{"formula": "cubic GaAs", "case": "substitutional fluorine impurity at the arsenic site (FAs), charge +1, spin 1/2, about Cs symmetry, nucleus: As with 4 Ga at 2.44 to 2.46 Å, 2.45 Å from the atom with the most spin, mean of 2 alike", "xc": "HSE06", "remark": "this charge is never the stable one", "arsenic-75 quadrupolar coupling constant CQ [MHz]": 16.0, "EFG asymmetry parameter η": 0.72, "Voronoi spin population of the atom [electrons]": 0.058, "net s-electron spin within the atom's projector augmented-wave sphere [electrons]": 0.004, "integrated p spin density inside the atomic PAW sphere [electrons]": 0.023, "integrated d spin density inside the atomic PAW sphere [electrons]": 0.002}